{"compound": "Na2CaTi3W3FeCo5As9", "space_group": "P31m, No. 157", "system": "temperature: 300", "method": "DFT-PBEsol", "c-axis lattice thermal conductivity at 300 K (BTE, PBEsol) [W/m-K]": 2.01}
{"compound": "spinel MgCo2O4", "system": "temperature: 300", "method": "DFT-PBEsol", "c-axis lattice thermal conductivity at 300 K (BTE, PBEsol) [W/m-K]": 50.95}
{"compound": "ordered Cd0.5Zn0.5Sb", "space_group": "P21/c, No. 14", "system": "temperature: 300", "method": "DFT-PBEsol", "c-axis lattice thermal conductivity at 300 K (BTE, PBEsol) [W/m-K]": 0.93}
{"compound": "TaBO4", "space_group": "I41/amd", "system": "temperature: 300", "method": "DFT-PBEsol", "c-axis lattice thermal conductivity at 300 K (BTE, PBEsol) [W/m-K]": 52.13}
{"compound": "scheelite-type PbWO4", "space_group": "I41/a", "system": "temperature: 300", "method": "DFT-PBEsol", "c-axis lattice thermal conductivity at 300 K (BTE, PBEsol) [W/m-K]": 1.34}
{"compound": "Ba3(AsO4)2", "space_group": "R-3m, No. 166", "system": "temperature: 300", "method": "DFT-PBEsol", "c-axis lattice thermal conductivity at 300 K (BTE, PBEsol) [W/m-K]": 1.02}
{"compound": "ceria (CeO2)", "space_group": "Fm-3m, No. 225", "system": "temperature: 300", "experimental value": "thermal conductivity = 12.1 W/(m K) (ceramic, 99+% pure, density 7.0 g/cm3)", "method": "DFT-PBEsol", "c-axis lattice thermal conductivity at 300 K (BTE, PBEsol) [W/m-K]": 15.24}
{"compound": "zinc-blende GaN", "system": "temperature: 300, grain: 20", "experimental value": "GaN (P63mc): thermal conductivity = 2 W/(cm K), or 200 W/(m K) (single crystal, 1e+18 carriers per cm³, along c, 298 K, n-type, laser flash)", "method": "DFT-PBEsol", "c-axis lattice thermal conductivity at 300 K (BTE, PBEsol) [W/m-K]": 215.56}
{"compound": "Na2ZnSn4Ge", "space_group": "Cc", "system": "temperature: 300", "method": "DFT-PBEsol", "c-axis lattice thermal conductivity at 300 K (BTE, PBEsol) [W/m-K]": 0.72}